First-principles data

Q: What does hybrid DFT (HSE06) give for CaTh(PO4)2 (space group P-1)?
A: The calculated direct band gap is 6.97 eV, the calculated fundamental gap including spin–orbit effects is 7.00 eV and the calculated minimum vertical band gap in the presence of SOC is 7.00 eV.

Q: What does hybrid DFT (HSE06) give for Pu2O2BrCl (space group P4mm)?
A: The calculated direct band gap is 2.63 eV.

Q: What does hybrid DFT (HSE06) give for Li2VCl4 (space group Cmmm)?
A: The calculated direct band gap is 4.47 eV.

Q: What does hybrid DFT (HSE06) give for β-Cu2V2O7 (space group C2/c)?
A: The calculated direct band gap is 3.70 eV.

Q: What does hybrid DFT (HSE06) give for NH4SmHP3O10 (space group P-1) (remark: 4f levels left out)?
A: The calculated direct band gap is 7.61 eV.

Task: estimate the hybrid DFT (HSE06) result for Rb2Ba(CO3)2 (space group R-3m).
Answer: calculated direct band gap 5.35 eV and calculated fundamental gap including spin–orbit effects 5.35 eV

Q: What does hybrid DFT (HSE06) give for Na2BiInTe4 (space group P2/m)?
A: The calculated direct band gap is 0.97 eV, the calculated fundamental gap including spin–orbit effects is 0.49 eV and the calculated minimum vertical band gap in the presence of SOC is 0.78 eV.

Q: What does hybrid DFT (HSE06) give for Ag2Ni3Cl8 (space group C2/m)?
A: The calculated direct band gap is 3.57 eV.

Task: estimate the r2SCAN+rVV10 result for K6IBr3Cl2 (space group C2/m).
Answer: calculated direct band gap 4.81 eV and calculated fundamental gap including spin–orbit effects 4.62 eV

Task: estimate the r2SCAN+U result for FeTa2O6 (space group Pbcn).
Answer: calculated direct band gap 2.39 eV and calculated fundamental gap including spin–orbit effects 2.30 eV

Q: What does hybrid DFT (HSE06) give for Fe2CrO4 (space group P41)?
A: The calculated direct band gap is 2.78 eV.

Task: estimate the hybrid DFT (HSE06) result for K3IrF7 (space group Cm).
Answer: calculated direct band gap 2.27 eV

Q: What does hybrid DFT (HSE06) give for Na9O2Br3 (space group P-3m1)?
A: The calculated direct band gap is 1.53 eV and the calculated fundamental gap including spin–orbit effects is 0.98 eV.

Q: What does hybrid DFT (HSE06) give for ordered Mg0.5Cd0.5Br2 (space group R-3m)?
A: The calculated direct band gap is 4.51 eV, the calculated fundamental gap including spin–orbit effects is 4.33 eV and the calculated minimum vertical band gap in the presence of SOC is 4.33 eV.

Task: estimate the hybrid DFT (HSE06) result for K2Ta3Cl9 (space group C2/m).
Answer: calculated direct band gap 1.91 eV, calculated fundamental gap including spin–orbit effects 1.78 eV and calculated minimum vertical band gap in the presence of SOC 1.81 eV

Task: estimate the hybrid DFT (HSE06) result for C15H14N4O5 (space group P-1).
Answer: calculated direct band gap 3.42 eV and calculated fundamental gap including spin–orbit effects 3.40 eV